Task: estimate the ωB97M-V//ωB97X-D3(BJ) result for the gas-phase dissociation GeMe(OMe)⁺ → GeMe + OCH3⁺ (rearranged) (remark: not checked against measurements).
Answer: dissociation energy at 0 K 2.74 eV

Q: What does ωB97M-V//ωB97X-D3(BJ) give for H⁺ elimination from SiH2Br⁺ in vacuum to yield SiHBr (remark: not checked against measurements)?
A: The dissociation energy at 0 K is 8.14 eV.

Q: What does ωB97M-V//ωB97X-D3(BJ) give for the HfCl(NH2)2⁺ + Cl dissociation pathway of isolated HfCl2(NH2)2⁺ (remark: not checked against measurements)?
A: The dissociation energy at 0 K is 2.59 eV.

Task: estimate the ωB97M-V//ωB97X-D3(BJ) result for the gas-phase dissociation HfO(OH)⁺ → HfO⁺ + OH (remark: not checked against measurements).
Answer: dissociation energy at 0 K 5.36 eV

Q: What does ωB97M-V//ωB97X-D3(BJ) give for the MnBr(CO)⁺ + CO dissociation channel of isolated MnBr(CO)2⁺ (remark: not checked against measurements)?
A: The dissociation energy at 0 K is 0.80 eV.

Task: estimate the ωB97M-V//ωB97X-D3(BJ) result for the gas-phase dissociation GaEt2⁺ → GaEt + C2H5⁺ (remark: not checked against measurements).
Answer: dissociation energy at 0 K 3.43 eV

Q: What does ωB97M-V//ωB97X-D3(BJ) give for the gas-phase dissociation BMe3(PH3)⁺ → BMe3 + PH3⁺ (remark: not checked against measurements)?
A: The dissociation energy at 0 K is 1.11 eV.

Task: estimate the ωB97M-V//ωB97X-D3(BJ) result for Cl⁺ elimination from TiCl2(OH)2⁺ in vacuum to yield TiCl(OH)2 (remark: not checked against measurements).
Answer: dissociation energy at 0 K 6.31 eV

Q: What does ωB97M-V//ωB97X-D3(BJ) give for the gas-phase dissociation Mg(NMe2)(OH)⁺ → Mg(OH)⁺ + NMe2 (remark: not checked against measurements; a structure keeps a stray imaginary mode)?
A: The dissociation energy at 0 K is 2.88 eV.

Q: What does ωB97M-V//ωB97X-D3(BJ) give for the gas-phase dissociation Ga(tBu)⁺ → Ga + tBu⁺ (remark: not checked against measurements)?
A: The dissociation energy at 0 K is 1.95 eV.

Q: What does ωB97M-V//ωB97X-D3(BJ) give for Br⁺ elimination from AlOBr⁺ in vacuum to yield AlO (remark: not checked against measurements)?
A: The dissociation energy at 0 K is 5.64 eV.

Q: What does ωB97M-V//ωB97X-D3(BJ) give for F⁺ elimination from SiFCl2Br⁺ in vacuum to yield SiCl2Br (remark: not checked against measurements)?
A: The dissociation energy at 0 K is 12.99 eV.